Formula	Symmetry	Theory	Result
ordered SeI$_{0.5}$Br$_{0.5}$	C2/c	r2SCAN+rVV10	hole effective mass along a direction 13° from [101] 0.15 m_0; hole effective mass along a direction 15° from [10−1] 0.99 m_0; effective mass of holes in the b direction 9.1 m_0
NdO$_4$N	Pcca	r2SCAN+rVV10	hole eff. mass (a direction) 2.1 m_0; m*$_h$,∥c 3.3 m_0; effective mass of holes in the b direction 11 m_0
Ti$_2$Mn$_2$BiSr$_3$O$_{12}$	C2/m	r2SCAN+U	hole effective mass along [10−1] 0.44 m_0; effective mass of holes in the b direction 12 m_0; hole effective mass along [101] 18 m_0
Sn$_2$(SO$_4$)F$_2$·H$_2$O	P2$_1$/c	r2SCAN+rVV10	valence-band hole effective mass at an angle of 21° to c 2.9 m_0; effective mass of holes in the b direction 3.3 m_0; m* of holes at 21° from the normal to (100) 5.3 m_0
CsNdS2	P63/mmc	r2SCAN+rVV10	hole effective mass in the ab plane 1.1 m_0; m*$_h$,∥c 7.7 m_0
RuCaO$_4$	I4$_1$/amd	DFT-r2SCAN	hole effective mass in the ab plane 4.6 m_0; m*$_h$,∥c 5.1 m_0
GaCaRbF$_6$	Imma	DFT-r2SCAN	m*$_h$,∥c 1.6 m_0; effective mass of holes in the b direction 4.4 m_0
Sr$_7$ZrB$_6$O$_{18}$	R-3	DFT-r2SCAN	hole effective mass in the ab plane 12 m_0; m*$_h$,∥c 5.8 m_0
BaK$_4$Si$_3$O$_9$	Ama2	DFT-r2SCAN	hole eff. mass (a direction) 16 m_0
AcGaSe3	C2/m	r2SCAN+rVV10	effective mass of holes in the b direction 0.55 m_0; hole effective mass m$_h$* at 21° from the (001) normal 0.93 m_0; hole effective mass along [10−1] 1.3 m_0
In$_2$Mn$_3$Cl$_8$	C2/m	r2SCAN+U+rVV10	m* of holes at 11° from the normal to (100) 1.7 m_0; effective mass of holes in the b direction 3.7 m_0; valence-band hole effective mass at an angle of 11° to c 4.1 m_0
Bi3InSe6	Cmc21	r2SCAN+rVV10	hole eff. mass (a direction) 1.1 m_0; m*$_h$,∥c 1.9 m_0; effective mass of holes in the b direction 4.7 m_0
TlAg2SnBr8	P-1	r2SCAN+rVV10	effective hole mass at 7 degrees from the direction perpendicular to the a–c plane 3.4 m_0; hole effective mass along a direction 8° from [101] 9.4 m_0; hole effective mass along a direction 24° from [1−1−1] 43 m_0
CeLa$_3$Cs$_3$S$_8$	R-3m	r2SCAN+rVV10	hole effective mass in the ab plane 1.4 m_0; m*$_h$,∥c 1.9 m_0
CsLiS	P4/nmm	r2SCAN+rVV10	hole effective mass in the ab plane 1.2 m_0; m*$_h$,∥c 10 m_0
silica (SiO$_2$)	Cmcm	DFT-r2SCAN	m*$_h$,∥c 1.0 m_0; effective mass of holes in the b direction 1.9 m_0
CsPuAs$_2$O$_8$	P-3	DFT-r2SCAN	hole effective mass in the ab plane 7.0 m_0; m*$_h$,∥c 9.2 m_0
AgSn$_4$P$_6$O$_{24}$	P-1	DFT-r2SCAN	effective hole mass at 23 degrees from the direction perpendicular to the a–c plane 3.9 m_0; hole effective mass along a direction 4° from [10−1] 6.6 m_0; hole effective mass along a direction 23° from [1−11] 27 m_0
rubidium titanyl arsenate (RbTiO(AsO$_4$))	Pna2$_1$	DFT-r2SCAN	m*$_h$,∥c 3.4 m_0; hole eff. mass (a direction) 7.3 m_0; effective mass of holes in the b direction 9.3 m_0
strontium sulfite (SrSO$_3$)	P2$_1$/m	DFT-r2SCAN	hole effective mass along a direction 19° from [10−1] 1.8 m_0; hole effective mass along [101] 2.6 m_0; effective mass of holes in the b direction 7.1 m_0
C3H5NO2SZn	P212121	r2SCAN+rVV10	effective mass of holes in the b direction 2.0 m_0; m*$_h$,∥c 2.3 m_0; hole eff. mass (a direction) 3.3 m_0
Li$_3$KGeO$_4$	P-1	DFT-r2SCAN	hole effective mass along a direction 21° from [1−11] 5.4 m_0; m* of holes at 18° from the normal to (100) 6.0 m_0; hole effective mass along a direction 7° from [011] 6.9 m_0
CoMgY$_2$O$_6$	P2$_1$/c	r2SCAN+U	m* of holes at 23° from the normal to (100) 5.3 m_0; effective mass of holes in the b direction 7.5 m_0; hole effective mass along a direction 3° from [10−1] 11 m_0
Cu$_2$Zn$_3$As$_4$O$_{16}$	P1	DFT-r2SCAN	effective hole mass at 12 degrees from the direction perpendicular to the a–c plane 10 m_0; hole effective mass m$_h$* at 19° from the (001) normal 26 m_0; hole effective mass at 7° from the a axis 39 m_0